Calculated properties

adsorbed PF₃ on Rh(111)
functional: detailed balance with unit sticking on rev-vdW-DF2
remark: this method missed its lab check on binding energies
log10(k_des/s⁻¹) at 200 °C: -1.8
log10(k_des/s⁻¹) at 300 °C: 1.4
log10(k_des/s⁻¹) at 400 °C: 3.5